Calculated properties

| compound | system | method | remark | result |
|---|---|---|---|---|
| low-density amorphous InGaZnO4 (5.53 g/cm³) | Zn atom (bonded to 5 O; 3.64 Å from the defect) at interstitial H (charge -1; as a hydroxyl; nearest metals Ga at 2.4 Å, Zn at 2.5 Å, In at 3.1 Å, Ga at 3.4 Å and Zn at 3.6 Å) | HSE06 on r2SCAN geometries | such values missed their lab check; a learned potential made the glass; metals trap two of the electrons, and in HSE06 such forms are almost never as stable as charge +1; includes a lasting rearrangement of the glass | C_Q(⁶⁷Zn) 25.3 MHz |
| amorphous In-Zn oxide (In:Zn = 1:3) | Zn atom (bonded to 5 O at 1.94 to 2.15 Å), defect-free, quenched sample 2 | r²SCAN | such values missed their lab check; a learned potential made the glass | C_Q(⁶⁷Zn) -14.3 MHz; electric field gradient asymmetry parameter 0.71 |
| amorphous InGaZnO_x (In/Ga/Zn molar ratio 5/1/6) | Zn atom (bonded to 4 O; 2.20 Å from the defect) at an O vacancy holding one H (charge +1; as H on metal; the missing O was bonded to 2 In and 2 Zn; nearest metals Zn at 2.0 Å, In at 2.2 Å, Zn at 2.2 Å, In at 2.3 Å and Ga at 3.7 Å) | HSE06 on r2SCAN geometries | such values missed their lab check; a learned potential made the glass | C_Q(⁶⁷Zn) 22.7 MHz |
| amorphous InGaZnO_x (In/Ga/Zn molar ratio 4/2/3) | Zn atom (bonded to 4 O; 2.47 Å from the defect) at interstitial H (charge -1; as a hydroxyl; nearest metals Ga at 2.3 Å, Zn at 2.5 Å, Zn at 2.5 Å, Zn at 2.5 Å and Ga at 2.6 Å) | LAK on r2SCAN geometries | such values missed their lab check; a learned potential made the glass; it may ionize in a larger cell; metals trap two of the electrons, and in HSE06 such forms are almost never as stable as charge +1 | C_Q(⁶⁷Zn) -16.2 MHz |
| amorphous In-Ga-Zn oxide (In:Ga:Zn = 1:1:2) | Zn atom (bonded to 4 O; 3.00 Å from the defect) at an O vacancy holding two H (charge 0; as two H on metals; the missing O was bonded to 1 In and 3 Zn; nearest metals Zn at 1.8 Å, In at 2.1 Å, Zn at 2.1 Å, Zn at 2.6 Å and Zn at 3.5 Å) | LAK on r2SCAN geometries | such values missed their lab check; a learned potential made the glass | C_Q(⁶⁷Zn) 25.3 MHz |
| amorphous InGaZnO_x (In/Ga/Zn molar ratio 1/3/6) | Zn atom (bonded to 4 O; to 5 O without the defect; 3.62 Å from the defect) at an O vacancy holding two H (charge +2; as one H on metal and a hydroxyl; the missing O was bonded to 1 In, 1 Ga and 2 Zn; nearest metals Ga at 1.9 Å, Zn at 2.0 Å, Zn at 2.2 Å, In at 3.1 Å and Ga at 3.5 Å) | r²SCAN | such values missed their lab check; a learned potential made the glass; the sign means little, as η is near 1 | C_Q(⁶⁷Zn) 18.3 MHz; electric field gradient asymmetry parameter 0.95 |
| amorphous InGaZnO_x (In/Ga/Zn molar ratio 2/1/1) | Zn atom (bonded to 4 O at 1.94 to 2.09 Å), quenched, defect-free, sample ID 5 | LAK on r2SCAN geometries | such values missed their lab check; a learned potential made the glass | C_Q(⁶⁷Zn) 21.1 MHz |
| amorphous Ga-Zn mixed oxide with a molar Ga-to-Zn ratio of 1:1 | Zn atom (bonded to 4 O at 1.92 to 2.46 Å), quenched, defect-free, sample ID 1 | HSE06 on r2SCAN geometries | such values missed their lab check; a learned potential made the glass | C_Q(⁶⁷Zn) 36.2 MHz |